Simulation summary

| compound | symmetry | functional | result |
|---|---|---|---|
| Ho5In3 | I4/mcm | r2SCAN meta-GGA | α²F-weighted log-average phonon energy from r2SCAN 8.5 meV; λL (clean limit, r2SCAN) 99 nm; ξ_clean (r²SCAN) 632 nm; λep⟨(ħω)²⟩ with the r²SCAN functional 46 meV² |
| fcc NbH2 | - | r2SCAN meta-GGA | α²F-weighted log-average phonon energy from r2SCAN 22.3 meV; λL (clean limit, r2SCAN) 39 nm; ξ_clean (r²SCAN) 549 nm; relative spread of the superconducting gap Δk across the Fermi surface in r2SCAN 25 %; λep⟨(ħω)²⟩ with the r²SCAN functional 1096 meV² |